Simulation summary

When the gas-phase silylation Ni(CH2CHCH2)Cp + Si2H6 → Ni(SiH3)Cp + SiH3CH2CHCH2 is calculated with ωB97X-D3(BJ), the 298 K reaction entropy at 1 bar is 68.7 J/(mol K) and the ZPE contribution to the enthalpy of reaction is -2.3 kJ mol⁻¹. We ran ωB97X-D3(BJ) on the vapor-phase conversion of RuF₅ and SiH₃ into RuF₄ and SiH₃F by an abstraction mechanism and found that its 298 K reaction entropy at 1 bar is 3.9 J/(mol K) and its ZPE contribution to the enthalpy of reaction is 8.3 kJ mol⁻¹.